Simulation summary

DFT-LDA predicts that a cobalt substitutional on aluminum (Co_Al) (site 2 of 2) in ordered Sc0.4In0.2Al0.4N (#160) (sublattice concentration 1/8) has a lattice constant a of 3.056 Å, a c of 37.01 Å, an average of the 6 shortest interatomic distances from the doping site of 2.065 Å and an atomic volume change ΔΩ/Ω_0 of -0.740 %. GGA-PBEsol predicts that S substituting for P (site 3 of 4) in Ga3Al2NP4 (R3m) (6.25% S) (remark: doubtful) has a total spin magnetic moment of the cell of 0.300 μ_B and a largest local spin magnetic moment μ_spin of 0.023 μ_B. GGA-PBE gives a cadmium substitutional on aluminum (Cd_Al) (4-fold site) in Pt2TiAl6 intermetallic (#12) (sublattice concentration 1/24) a N(E) within ~0.4 eV of E_F of 0.603 states/eV per atom. HSEsol gives a 2D sheet of ordered W0.5Mo0.5S1.5Se0.5 (#6) (2-layer stack) (remark: doubtful) an ionization potential (IP) of 6.08 eV. PET-OMat-S (machine-learned potential) predicts that the (110) surface of TiCo (Pm-3m) (16.6 Å film) has a surface energy γ of 1.71 J/m². PET-OMat-S (machine-learned potential) gives the (010) surface of HfWCo2Si2 (Pmc21) (21.2 Å film) a surface energy γ of 2.51 J/m². PBE0@PBE gives the (11-20) surface of Li2CdZnP2 (R3m) (8.4 Å film) a conduction band minimum below the vacuum level of 2.55 eV. GGA-PBEsol gives MgSiO3 (#12) a m_e* of 0.42 m_e. GFN1-xTB (tight binding) gives a boron substitutional on carbon (B_C) in Ge7C (#164) (25% B doping) a N(E) within ~0.4 eV of E_F of 0.185 states/eV per atom. PET-OMat-S (machine-learned potential) gives TiVGe2Si2 (#5) a volume per atom of 14.5 Å3/atom. PBE+D3(BJ) predicts that a lead substitutional on tin (Pb_Sn) (next to 6 Au) in AuCuSn2 intermetallic (#187) (sublattice concentration 1/16) (remark: doubtful: it includes the strain energy of another functional's geometry) has a substitution energy of 0.38 eV. r2SCAN+D3(BJ) predicts that a neutral native selenium interstitial (Se_i) in 2H-NbSe2 (24-atom supercell, Nb-rich conditions) has a formation energy of 3.22 eV.